First-principles data

formula, symmetry, case, method, result
Al2Ga2N3P, "P3m1, No. 156", (0001)-plane biaxial strain: -0.8%, vdW-DF2, mean density of states in a window of roughly ±0.2 eV centred on E_F 0.057 states/eV per atom; E(ε) − E(0) 1.623 meV/atom; average in-plane stress (tensile positive) -2.287 GPa
ZnPbTe2, "Cm, No. 8", -, r²SCAN+rVV10, atomic volume 34 A^3/atom
PtNb2, "I4/mcm, No. 140", -, AM05, formation energy per atom -0.4 eV/atom
AuNCO, "P2_1/m, No. 11", -, r²SCAN+D3(BJ), density ρ 6.572 g/cc; mean nearest-neighbour distance 1.401 Å; cell length a 3.190 Å; cell parameter along the b axis 5.981 Å; unit cell dimension c 6.354 Å; conventional-cell β 94.96 °